| Formula | Space group | Case | Functional | Remark | Result |
|---|---|---|---|---|---|
| tetragonal K2Li2SeTe | P4mm, #99 | Va_Se^{0} defect, 48-atom cell | DD-r²SCANH | - | calculated maximum bandgap in the neighbourhood of the Fermi energy 2.237 eV; calculated energy gap between occupied and unoccupied states 2.236 eV |
| triclinic AlPSSe3 | P1, #1 | Br_S defect, 1 in 8 | HSE06 | - | calculated maximum bandgap in the neighbourhood of the Fermi energy 1.248 eV; calculated energy gap between occupied and unoccupied states 1.248 eV; cell spin magnetic moment 1 μ_B; highest spin magnetic moment among all atomic sites 0.269 μ_B |
| WMo4S4Se6 | - | sheet | PBEsol | - | calculated maximum bandgap in the neighbourhood of the Fermi energy 1.673 eV; calculated energy gap between occupied and unoccupied states 1.673 eV |
| MgAl2O4 spinel | Fd-3m | Cu substituting for Mg, 12.5% Cu | HSE06 | doubtful: the cells may differ in a second way, such as a distortion that only some of them made, so their differences needn't come from the stated change | calculated maximum bandgap in the neighbourhood of the Fermi energy 3.301 eV; calculated energy gap between occupied and unoccupied states 3.301 eV |